{"formula": "Nb1 O4 W1", "sg": "Cmmm, orthorhombic", "case": "(100)-oriented surface, 7.0 Å film", "xc": "DFT (PBEsol)", "work function φ [eV]": 5.24}
{"formula": "Cu1 Ni1 Sb2", "sg": "P-3m1, trigonal", "case": "(11-20)-oriented surface, 4.0 Å film", "xc": "DFT (PBEsol)", "surface energy per unit area [J/m^2]": 0.88}
{"formula": "Co1 Ni3 O4", "sg": "P2/m, monoclinic", "xc": "DFT (PBEsol)", "highest spin magnetic moment among all atomic sites [μ_B]": 2.292}
{"formula": "ordered In0.75Ga0.25Se", "sg": "P3m1, trigonal", "case": "neutral V_Ga, 32-atom cell, from the pure elements", "xc": "SevenNet-0 (machine-learned potential)", "remark": "doubtful: it includes the strain energy of another functional's geometry", "defect formation enthalpy ΔHf [eV]": 1.25}